First-principles data

crystal  symmetry  observed  functional  lattice parameter along the a axis [Å]  crystallographic density D_x [g cm⁻³]  mean nearest-neighbour (NN) spacing [Å]  average bond length from Sb to its 6 closest atoms [Å]
PuSb  Fm-3m  a = 6.24 Å, density = 9.86 g/cm³ (fcc)  GGA-PBEsol  6.156  10.41  3.078  3.078